Computed values

Task: estimate the Boltzmann equation in r2SCAN+rVV10 result for SbAs₃O₆ in P4₃32 (remark: relaxed again to a volume 15% smaller than its try's).
Answer: coherence fraction κ_C/(κ_P + κ_C) at 300 K from r2SCAN BTE calculations 18.30 % and r2SCAN BTE mode-averaged phonon linewidth normalized by frequency at 300 K 1.35 %

Task: estimate the Boltzmann equation in r2SCAN+rVV10 result for In3AsSe3 in Cm.
Answer: coherence fraction κ_C/(κ_P + κ_C) at 300 K from r2SCAN BTE calculations 2.99 %, anisotropy factor κ_lat(max)/κ_lat(min) at T = 300 K from the BTE with the r2SCAN meta-GGA 2.35, minimum over directions of the lattice thermal conductivity κ_l at 300 K from r2SCAN Boltzmann transport 1.47 W m⁻¹ K⁻¹, r2SCAN BTE mode-averaged phonon linewidth normalized by frequency at 300 K 1.90 % and isotropic average of the lattice thermal conductivity tensor at 300 K (Boltzmann transport, r2SCAN meta-GGA) 2.32 W m⁻¹ K⁻¹

Task: estimate the Boltzmann equation in r2SCAN result for Cu2CdGeTeS3 in Cm.
Answer: coherence fraction κ_C/(κ_P + κ_C) at 300 K from r2SCAN BTE calculations 2.54 %, anisotropy factor κ_lat(max)/κ_lat(min) at T = 300 K from the BTE with the r2SCAN meta-GGA 1.23, minimum over directions of the lattice thermal conductivity κ_l at 300 K from r2SCAN Boltzmann transport 3.21 W m⁻¹ K⁻¹, r2SCAN BTE mode-averaged phonon linewidth normalized by frequency at 300 K 2.82 % and avg. lattice thermal conductivity (LTC) at 300 K with the r2SCAN meta-GGA 3.59 W m⁻¹ K⁻¹

Task: estimate the Boltzmann equation in r2SCAN result for BiZrO₄ (bismuth zirconium oxide) in P1̄.
Answer: coherence fraction κ_C/(κ_P + κ_C) at 300 K from r2SCAN BTE calculations 23.45 %, anisotropy factor κ_lat(max)/κ_lat(min) at T = 300 K from the BTE with the r2SCAN meta-GGA 1.18, minimum over directions of the lattice thermal conductivity κ_l at 300 K from r2SCAN Boltzmann transport 2.13 W m⁻¹ K⁻¹, r2SCAN BTE mode-averaged phonon linewidth normalized by frequency at 300 K 3.16 % and avg. lattice thermal conductivity (LTC) at 300 K with the r2SCAN meta-GGA 2.3 W m⁻¹ K⁻¹